First-principles data

In-Ga-O in the amorphous phase (In:Ga at. ratio 2:1), O atom (bonded to 3 In and 1 Ga; 3.30 Å from the defect) at interstitial H (charge -1; as a hydroxyl; nearest metals Ga at 2.4 Å, In at 2.4 Å, Ga at 2.4 Å, In at 2.7 Å and Ga at 2.7 Å)
functional: r2SCAN
remark: not checked against measurements; a learned potential made the glass; the structure isn't a minimum in HSE06; metals trap two of the electrons, and in HSE06 such forms are almost never as stable as charge +1; without the cell's charged background, about 0.2 eV higher per unit of positive charge; with the core hole its sign may differ
O 1s BE shift (initial state only) vs. mean O BE of the defect-free film: 0.43 eV
defect-induced initial-state shift in the O 1s binding energy of the same atom: 0.10 eV

the reaction Hf(N(CH3)2)2(NH3)* → Hf(N(CH3)2)(NH3)* + N(CH3)2* on Hf/N-terminated HfN(100)
functional: harmonic transition-state theory on r2SCAN+rVV10//rev-vdW-DF2
remark: the same calculation in rev-vdW-DF2 missed its lab check on barriers; the program warned about an electronic state; a lower minimum than the products' lies just after the saddle
lg(k_rev/s⁻¹) at 300 °C, site-normalised, unit coverages: 8.0

CHCCHCHC adsorbed on N-terminated ε-TaN(10-11)
functional: optB88-vdW//rev-vdW-DF2
remark: the same calculation in rev-vdW-DF2 missed its lab check
reaction energy of formation from gaseous CH4 and gaseous H2: 4.70 eV

gas-phase dissociation MeSO3H → SO2(OH) + CH3, parent molecule: methanesulfonic acid
functional: r2SCAN-D4//ωB97X-D3(BJ)
remark: not checked against measurements
bond dissociation energy (BDE) at 0 K: 2.94 eV

bare Cu(111) versus amorphous SiO2 with 4.1 OH per nm², initial uptake of MoCl5 after the inhibitor 3-hexyne (100 Pa; a layer with a one-molecule gap in each cell wherever it stays), precursor at 10 Pa
functional: transition-state theory on optB88-vdW//r2SCAN+rVV10 (no better than guessing on published processes)
remark: r2SCAN+rVV10 missed its lab check on sticking probabilities; first steps on ideal surfaces, not a film's selectivity; one patch of a glass that a learned potential made; the slab has a lower form; this approach missed its lab check on selectivity; uptake on Cu(111) may be too high; uptake on SiO2 may be too low
base-10 logarithm of the uptake rate on Cu(111) relative to SiO2 at 250 °C: 0.0
base-10 logarithm of the uptake rate on Cu(111) relative to SiO2 at 400 °C: 0.4
base-10 logarithm of the uptake rate on Cu(111) relative to SiO2 at 550 °C: 0.3

wurtzite GaN with Gd on 8.33% of the cation sites, (0001) film at -2% biaxial strain, one quasi-random Ga44Gd4N48 cell, lowest unconstrained path found for polarization reversal in 48 formula units
functional: PBEsol
remark: not checked against measurements
activation barrier for ferroelectric switching: 99.8 meV per formula unit

bare W(110), surface W atom (bonded to 10 W, and to N and F of the adsorbate; 0.1 Å above the adsorbate-free surface's top heavy atom; one of 2 alike) beside reacted NF3 (split into N (on W) and 3 × F (on W)), coverage 0.88 per nm²
functional: PBEsol ΔSCF on r2SCAN+rVV10 geometries
remark: its lab check passed, but had no case like this; other products may be lower
W 4f7/2 XPS peak position on a Fermi-referenced binding-energy scale calibrated with one measured line: 31.49 eV
XPS chemical shift of W 4f7/2 from the substrate component: 0.09 eV

pristine Cu(111), bis(cyclopentadienyl)ruthenium adsorbed on a full inhibitor layer of ethanol (bound by EtOH → C2H5O* + ½ H2; 4.7 per nm²), less one molecule per cell,, 1.48 nm² cell, gas at 10 Pa
functional: transition-state theory on r2SCAN+rVV10
remark: not checked against measurements; with estimated vibrations
log10 of the fractional coverage of physisorbed or chemisorbed intact molecules in equilibrium with the gas at 250 °C, not counting reactions: -6.2

gas-phase ion-pair dissociation e⁻ + GeH2(NH2)2 → GeH(NH2)2⁺ + H⁻ + e⁻
functional: B2GP-PLYP-D3(BJ)//ωB97X-D3(BJ)
remark: not checked against measurements
thermochemical threshold at 0 K: 9.09 eV

monoclinic (P21/c) ZrO2 with Ga on 12.5% of the cation sites and Ta on 12.5% of the cation sites, stress-free, one quasi-random Zr24Ga4Ta4O64 cell
functional: r2SCAN+rVV10
remark: not checked against measurements
shortest edge length of the pseudo-cubic unit cell: 5.086 Å
intermediate edge length of the pseudocubic cell: 5.117 Å
maximum pseudocubic lattice parameter: 5.316 Å

amorphous In-Zn oxide (In:Zn = 1:1), O atom (bonded to 1 In and 2 Zn; to 1 In and 3 Zn without the defect; 2.77 Å from the defect) at an O vacancy (charge +2; the missing O was bonded to 3 In and 1 Zn; nearest metals Zn at 2.1 Å, In at 2.4 Å, In at 2.6 Å, In at 2.7 Å and Zn at 2.8 Å)
functional: LAK on r2SCAN geometries
remark: such values missed their lab check; a learned potential made the glass
nuclear quadrupole coupling constant C_Q of ¹⁷O: 3.12 MHz

bixbyite In2O3 in Ia-3, interstitial Ti
functional: DD-RSH-CAM
remark: a lower state may be missing; this method missed its lab check on levels
zero-phonon line for hole capture in charge state +3: 2.72 eV
relaxation energy E_rel (hole capture, initial charge +3): 1.40 eV
mean phonon energy Eph for capture of a hole by the +3 charge state: 64 meV
lower-bound Huang-Rhys factor for capture of a hole by the defect with charge +3: 21.9
classical hole capture barrier from the configuration coordinate diagram (initial charge +3): 0.31 eV
Eem (radiative h⁺ capture, initial charge +3): 1.32 eV

non-defect Zn-O bond near the interface of a-InGaZnO4 covered by a-HfO2, 0.4 Å into the amorphous HfO2 from interface 1, total charge 0, reaction: Zn-O + H2O → Zn-OH + H-O
functional: r2SCAN + transition-state theory with a kT/h prefactor
remark: one path at one site in one model; not checked against measurements
log10 of the zero-point-energy-corrected forward reaction frequency in Hz (s⁻¹) at 125 °C: -2.8
log10 of the zero-point-energy-corrected forward reaction frequency in Hz (s⁻¹) at 400 °C: 3.9
log10 of the reverse-reaction rate per second with zero-point vibrational energy correction, 125 °C: -4.8
log10 of the reverse-reaction rate per second with zero-point vibrational energy correction, 400 °C: 2.7

short-circuited Pt(111)/wurtzite Al0.67Sc0.33N(0001)/Pt(111) capacitor, 8 cation planes thick, ordered alloy with zigzag chains of the rarer cation, at +2% biaxial strain, fcc Pt strained to fit the film, abrupt single-domain model
functional: r2SCAN+rVV10
remark: not checked against measurements
ratio of the out-of-plane polarization in the middle of the film to that of the bulk: 101 %

an O vacancy holding one H in amorphous In-Ga-Zn oxide (In:Ga:Zn = 1:1:4), 18 sampled sites that can trap electrons, Fermi level at the conduction band minimum
functional: r2SCAN
remark: a learned potential made the glass; not checked against measurements
fraction of sites for which q = +1 is the stable charge state: 100 %

one extra Co atom in porous carbon-doped silicon oxide (SiCOH) with two methyl groups for each three Si, charge +1, Fermi level at mid-gap, mean over cells' lowest sites
functional: DD-PBE0 on r2SCAN geometries
remark: not checked against measurements; the glass is a bond-switching model
incorporation energy relative to an isolated Co atom: -1.58 eV

H-terminated Si(110) (one H per surface Si atom), etch step (*Si)(*SiH)2SiH + H2O(g) + H2O(g) → (*Si)(*SiH)SiH(OH) + *SiH2 + H2O(g) (H2O breaking the Si-Si chain bond, with a second H2O as the proton's relay), 1.25 nm² cell
functional: transition-state theory on HSE06-D3(BJ)//r2SCAN+rVV10 with a CCSD(T) cluster correction
remark: r2SCAN+rVV10 missed its lab check on barriers; a lower path may exist
base-10 logarithm of the first-order rate constant in s⁻¹ for reaction of the adsorbed reactant at 25 °C: -27.0
base-10 logarithm of the first-order rate constant in s⁻¹ for reaction of the adsorbed reactant at 250 °C: -11.7
base-10 logarithm of the first-order rate constant in s⁻¹ for reaction of the adsorbed reactant at 600 °C: -3.6

Si-H bond cleavage in SiH(GeH3)F-H (SiGe cluster model) by aqueous OH⁻, 3 further explicit waters, etchant at 1 mol/L, associative path
functional: ωB97M-V/C-PCM//B3LYP-D4
remark: this method missed its lab check
complexation free energy at 25 °C (reactant complex minus separated reactants): 43.8 kJ mol⁻¹
Gibbs free energy at 25 °C of adduct intermediate Int1 referenced to the infinitely separated reactants: -31.3 kJ mol⁻¹
Gibbs free energy of the second intermediate (bond cleaved, new group on the central atom) relative to the separated reactants at 25 °C: 18.3 kJ mol⁻¹
G_rel of the product complex (25 °C, reference: infinitely separated reactants): -106.8 kJ mol⁻¹

clean ruthenium (0001) surface, ordered monolayer of the phosphonic acid C6H7O3P (R-PO(OH)2 → RPO3* + H2, R = phenyl), 4.54 molecules per nm², 2 per cell
functional: r2SCAN+rVV10 on rev-vdW-DF2 geometries
remark: this kind of calculation missed its lab check; such changes were mostly too negative
work function shift relative to the uncoated surface: -1.24 eV

vacancy-compensated antipolar Pbca-Hf0.5Zr0.5O2 (6.25 cation% La, 3.12 cation% Ge, 1.56% of O sites vacant), stress-free, one quasi-random Zr15Hf14La2GeO63 cell
functional: r2SCAN+rVV10
mean qB(La): 2.14 e
mean qB(Hf): 2.72 e
mean qB(Zr): 2.69 e
mean qB(Ge): 2.49 e
mean qB(O): -1.35 e

4H-silicon carbide in #186, Fe in an interstitial position (Fe_i)
functional: HSE06
remark: a lower state may be missing; less sure for a partly filled d or f shell; the host's gap may be too narrow; this method missed its lab check
(2+/+) double donor level above the valence band: 0.92 eV
(2+/+) double donor level below the conduction band: 2.22 eV
(+/0) donor level above the valence band: 2.05 eV
(+/0) donor level below the conduction band: 1.08 eV
(0/-) acceptor level above the valence band: 2.57 eV
(0/-) acceptor level below the conduction band: 0.57 eV

the aqueous equilibrium [AsCl(OH)2] ⇌ [AsOCl(OH)]⁻ + H⁺
functional: ωB97M-V/SMD//B3LYP-D4 with 12 explicit outer waters
remark: this method missed its lab check; the method's mean absolute error on like measurements is 1.6 log units
acidity constant pK_a at 25 °C: 7.0
standard Gibbs free energy change for the reaction at 25 °C: 40.2 kJ mol⁻¹

gas-phase reaction TaCl5 + HF → TaFCl4 + HCl
functional: PBE0-D3(BJ)
remark: not checked against measurements; the reactants first form a complex; the barrier from the reactants' complex may be much higher
one-step barrier height in enthalpy at 298 K with respect to the free reactants: -3.4 kJ mol⁻¹
entropy of activation at 298 K and 1 bar (elementary step, from separated reactants): -137 J/(mol K)

bond-cleaving attack of HF, accompanied by AcOH, on the Si–N bond of the Si3N4 cluster model Si(OH)3-NHSiH3 in water, 3 further explicit waters, etchant at 1 mol/L, its parts already together, associative path
functional: PBE0-D3(BJ)/SMD//B3LYP-D4
remark: this method missed its lab check; the change with temperature is unreliable; ωB97M-V's Si-N barriers are far below those from measured etch rates
log10 k (Eyring, per bond, k in s⁻¹, 80 °C, 1 M preassociated etchant): 5.8